Computed values

At the rev-vdW-DF2 level, IrCp adsorbed on Ir(100) shows a shortest bond from adsorbate Ir to surface Ir of 2.60 angstrom, a longest intra-adsorbate Ir-C bond length of 2.26 angstrom and a largest C-C bond length inside the adsorbate of 1.44 angstrom.

At the PBEsol at r²SCAN's lattice level, the Si_Y-Zr_Y associate in cubic yttrium sesquioxide (space group Ia3̄) (C1 geometry, q = 0) shows a ⟨d(Si–O)⟩ over 3 O neighbors of the defect Si of 1.718 angstrom.

At the r²SCAN level, an O atom (bonded to 1 In and 2 Ga; 2.45 Å from the defect) at an O vacancy (charge 0; the missing O was bonded to 1 In and 2 Ga; nearest metals Ga at 1.6 Å, In at 1.9 Å, Ga at 2.4 Å, Zn at 2.8 Å and In at 3.6 Å) in amorphous oxide with a metal composition of In:Ga:Zn = 1:2:1 (remark: not checked against measurements; a learned potential made the glass; with the core hole its sign may differ) shows an initial-state contribution to the O 1s binding energy shift from the average over O atoms in the defect-free film of 0.57 eV and an initial-state chemical shift of the O 1s XPS binding energy from the same atom's defect-free value of 0.48 eV.

At the r²SCAN+rVV10 level, a shorted capacitor of polar (Pca21) ZrO2 (001) between Mo(110) electrodes (8 cation planes thick, bcc Mo strained to fit the film, abrupt single-domain model, polarization counted from cubic fluorite, with 1/2 O removed and 1/2 N added for each outermost cation at its top interface, polarized away from the top interface) (remark: the same calculation in HSE06 missed its lab check) shows an electron Schottky barrier height with polarization pointing away from the interface of 1.29 eV, a φ_Bn at the interface where P points from the film into the electrode of 1.37 eV, a hole barrier height for polarization directed away from the interface of 3.12 eV and a hole barrier Φ_h at the interface with positive bound polarization charge of 3.03 eV.

According to HSE06, Al on La's site next to interstitial H in hexagonal La2O3 (space group P-3m1) (charge 0, spin 1/2, about C1 symmetry, nucleus: La with 7 O at 2.33 to 2.76 Å, 6.75 Å from the atom with the most spin) (remark: this charge is never the stable one; the cell is far too small for this state; the isotropic part lacks core polarization) has a smallest-magnitude principal value of the ¹³⁹La hyperfine tensor of 20.4 MHz, a lanthanum-139 principal hyperfine constant A_2 (second largest in magnitude) of 21.4 MHz and a largest-magnitude principal value of the ¹³⁹La hyperfine tensor of 21.7 MHz.

According to PBEsol on HSE06 geometries, W_Ge in diamond-cubic germanium (lattice fixed at experiment, 0 charge state, S = 1, symmetry close to Td) has a sum of Ge atomic spin populations of 0.51 electrons and a sum of W atomic spin populations of 1.49 electrons.

At the ωB97X-D3(BJ) level, the gas-phase oxidative addition CuCl + GeH4 → CuH(GeH3)Cl (remark: a species has a lower, rearranged form; a species is a high-lying triplet, not what would really form) shows an entropy of reaction at 298 K and 1 bar of -84.8 J/(mol K) and a ΔZPE of reaction of -5.3 kJ/mol.

At the HSE06 level, C on Si's site next to interstitial H in α-quartz SiO2 (space group P3221) (net spin 0 μB at charge +1 and 1 μB at charge 0, in a metastable form at charge +1) (remark: it has rearranged away from the named sites; one charge is never the lowest (negative U)) shows a mass-weighted structural difference ΔQ = (Σ m_i ΔR_i²)^½ between charge states +1 and 0 of 2.71 amu^½ Å and a maximum atomic displacement between charge states +1 and 0 of 0.61 angstrom.

At the r²SCAN level, Al on Ga's site next to Ti on Ga's site in beta-Ga2O3 (space group C2/m) (charge +1, on the Ga site with 6 O at 1.94 to 2.07 Å) (remark: such values missed their lab check, which had only other elements) shows an initial-state Ga 2p core-level binding energy shift relative to the pristine crystal for an atom 2.7 Å from the defect center of 0.38 eV, an initial-state ΔE_B(Ga 2p), defective minus perfect crystal, for a single atom 3.0 Å from the defect centre (lower signed value of 2 site types there) of 0.47 eV, an initial-state ΔE_B(Ga 2p) w.r.t. perfect crystal (one atom at r = 3.0 Å from defect center, higher-valued of 2 site types at this r) of 0.54 eV, an initial-state Ga 2p core-level binding energy shift relative to the pristine crystal for an atom 4.1 Å from the defect center of 0.29 eV, an initial-state Ga 2p core-level binding energy shift relative to the pristine crystal for an atom 4.3 Å from the defect center of 0.51 eV and an initial-state Ga 2p core-level binding energy shift relative to the pristine crystal for an atom 4.5 Å from the defect center of 0.27 eV.

According to harmonic transition-state theory on r²SCAN+rVV10//rev-vdW-DF2, the surface step CH₃OH* → CH₃* + OH* on Ru (101̄5) precovered by 1.8 (Cp) per nm² (1.69 nm² surface supercell) (remark: the same calculation in rev-vdW-DF2 missed its lab check on clean surfaces' barriers) has a log10 of the forward rate constant in s⁻¹ at 200 °C of -2.7, a log10 of the forward rate constant in s⁻¹ at 300 °C of -0.1, a log10 of the forward rate constant in s⁻¹ at 400 °C of 1.8, a lg(k_rev/s⁻¹) at 300 °C, site-normalised, unit coverages of -17.0 and a log10 γ (reaction probability per gas-phase collision with the surface, no blocking by the layer, 300 °C) of -8.3.

According to LDA on r²SCAN+rVV10 geometries, a zero-bias MIM junction of FE Hf₀.₅Zr₀.₅O₂(001) (Pca2_1) with W(110) on both sides (8-cation-plane ordered-alloy film, bcc W electrodes strained to the film's in-plane lattice, abrupt monodomain model, P referenced to cubic fluorite, top electrode's interfacial plane replaced by Ta, polarization directed away from the top interface) (remark: not checked against measurements) has an electric field across the film thickness (negative when opposing the polarisation) of 3.3 MV/cm.

At the HSE06 ΔSCF level, a Si atom (bonded to 3 Si at 2.39 to 2.44 Å; 0.0 Å from the defect's centre; 0.2 Å into the Si from the Si/SiO2 interface at the channel's upper face) at a Si dangling bond (backed by three Si) (charge -1; 0.2 Å into the Si from the Si/SiO2 interface at the channel's upper face) in a stack of Hf0.5Zr0.5O2/SiO2 on Si(001) (remark: atoms' shifts narrowly missed their lab check; one small model of the interface; the frozen core made Si's shifts 12% too large in test molecules) shows a Si 2p BE shift (zero at the mean line inside defect-free Si) of -1.25 eV.

At the PBE0-D3(BJ)/SMD//B3LYP-D4 level, the aqueous cleavage of the Ge-O bond of Ge(SiH3)3-OH (a cluster model of SiGe) by F⁻ (3 further explicit waters, etchant at 1 mol/L, associative path) (remark: this method missed its lab check; no saddle was found, so a constrained structure stands in for it) shows a ΔG_TS1 relative to the sum of the isolated reactants (Ge–F bond making, T = 25 °C) of 66.3 kJ/mol.

At the HSE06 level, Pdᵢ in In₃AlAs₄ (space group P4̄3m) (ordered alloy, chemical potentials referenced to the elemental phases) (remark: a lower state may be missing; a hybrid suits this metal reservoir poorly; not checked against measurements) shows a formation energy (E_F = E_g/2) of 0.44 eV, a thermodynamically stable charge state at E_F = E_VBM + E_g/2 of 0.00 e, a formation energy at the VBM for charge state +1 of 0.28 eV and a formation energy at the VBM for charge state 0 of 0.44 eV.

At the r²SCAN+rVV10 on rescaled rev-vdW-DF2 geometries level, Ir in place of one Si atom 1.5 Å below the Si-terminated IrSi(011) surface (axes b < a < c) (remark: the same calculation in rev-vdW-DF2 missed its lab check on pure metals; a whole plane shifted sideways, so it may depend on the slab's size; reference state: a whole plane shifted sideways, so it may depend on the slab's size) shows an energy change on moving the impurity to this site from an equivalent site 4.5 Å below the surface of -0.49 eV.

According to LAK with a full core hole on r²SCAN geometries, an O atom (neighbours Ga at 1.86 Å (which has 4 O), Ga at 1.93 Å (4 O), Ga at 1.97 Å (4 O); 1.86 Å from the defect) at an O vacancy (charge +2; the missing O was bonded to 2 Ga and 1 Zn; nearest metals Ga at 2.0 Å, Ga at 2.4 Å, Zn at 2.7 Å, Ga at 3.5 Å and Ga at 3.7 Å) in amorphous GaZnO_x (Ga/Zn = 1/1) (broadened by 1 eV, energy scale aligned to the experimental peak of ZnO) (remark: such values missed their lab check; a learned potential made the glass) has a leading-edge position of the O K-edge XAS at σ_abs = 0.25 Mb of 532.22 eV, a centre of gravity of the oxygen K-edge X-ray absorption spectrum over 528–548 eV of 538.62 eV, an O K-edge NEXAFS peak position (1st of 3) of 533.2 eV, a position of the 2nd of 3 oxygen K-edge absorption peaks of 538.4 eV and an E_peak (O K-edge absorption, peak 3 of 3) of 544.4 eV.

At the r²SCAN+rVV10 level, the reaction N-H* + V(NMe2)4 → N-V(NMe2)3* + HNMe2 (first ligand exchange) on β-phase Si₃N₄(0001) with surface group densities of 6.0 nm⁻² (NH₂) and 6.0 nm⁻² (NH) (surface cell area 1.50 nm²) shows a change in activation energy on including ZPE, with the adsorbed state as the initial state of -0.09 eV, a ZPE(TS) − ZPE(separated reactants) of -0.08 eV, a ZPE contribution to the adsorption energy of the precursor state before reaction of 0.01 eV and a ΔZPE of reaction (separated reactants → separated products) of -0.01 eV.

At the HSE06 level, the N_O-Vac_O associate in sapphire (aluminum(III) oxide) (total magnetization (μB): 0 for q = +3, 1 for q = +2, metastable minimum for q = +3) shows a (3+/2+) level relative to the valence band maximum of 0.83 eV and a (3+/2+) level's depth below the conduction band minimum of 7.29 eV.

According to r²SCAN, Ir interstitial in a-ZrSiO₄ (+1 charge state, average over supercells) (remark: a learned potential made the glass) has a Bader charge of Ir at the start of migration of 0.52 e, a net magnetic moment (spin) before the hop of 0.0 μB, a first-neighbor distance of Ir at the starting point of the migration path of 2.04 angstrom and an E_strain of the glass (initial state of migration) of 2.04 eV.

According to DD-PBE0 on HSE06 geometries, the F_O-Y_Zr associate in zircon-type ZrSiO₄ (charge +1, spin 1/2, about C1 symmetry, nucleus: O with 1 Si at 1.67 Å, 1 Zr at 2.20 Å and 1 Y at 2.62 Å, with the most spin) has a ¹⁷O isotropic hyperfine coupling constant of -53.6 MHz, an axial component of the ¹⁷O hyperfine tensor, (A∥ − A_iso)/2 of -91.3 MHz, a ¹⁷O nuclear quadrupole coupling e²Qq/h of -9.89 MHz and a ∫(ρ↑ − ρ↓) dV over the atom's Voronoi cell of 0.578 electrons.

According to transition-state theory on PBE0-D3(BJ) on r²SCAN+rVV10 geometries, one H2O molecule in glassy Y₂Si₂O₇ (remark: not checked against measurements; a learned potential made the glass; may hold only below about 10^-6 Pa; for the intact gas, which may also react with the glass; uncertain by an order of magnitude or more; a real film may be far more permeable; in some cells the gas reacts beyond the saddle, or a lower path may be missing, or what the saddle joins is unconfirmed, or the barrier is only a lower bound for its path, or one of the path's saddles is unconfirmed, so the barrier may be too low, or the top is approximate, as no saddle converged) has a log10 of the permeability coefficient in mol/(m·s·Pa) at infinite dilution and 25 °C, median over 5 simulation cells of -36.9.

At the r²SCAN level, the Be_In-P_In associate in zinc-blende indium monophosphide (space group F4̄3m) (charge -1, Cs symmetry, local vibrational mode: the 10th highest of 13 found about its light atoms, in a phonon gap) (remark: its lab check passed, but had no case like this; further local modes may be missing; the cell may be too small) shows an ω_harm of 238 cm⁻¹.

According to r²SCAN on rescaled PBEsol geometries, a free-standing [111] NW (diameter 0.56 nm) of Ni (nickel) (space group Fm3̄m) (temperature 300 K, axial current flow, 14 atoms in the 1D unit cell) (remark: not checked against measurements; a lower magnetic state may have been missed; very sensitive to the Fermi level) has a conductance in the ballistic limit of 1.88 G₀, a Sharvin conductance per unit area of 0.597 ×10¹⁵ S/m², a ballistic conductance per unit area relative to bulk of 0.372, a (σ/τ)/(σ/τ)_bulk at equal constant τ of 0.336 and a ratio of majority-spin to total ballistic conductance of 63 %.

At the optB88-vdW//rev-vdW-DF2 level, the bimolecular surface step between Rh(acac)* and O* on Rh(100) that yields Rh* + CH₃C(O)₂CHC(CH₃)O* (acac: acetylacetonate) (remark: this method puts whole depositions too far uphill) shows a reaction energy E_rxn, non-interacting separate adsorbates of 0.63 eV.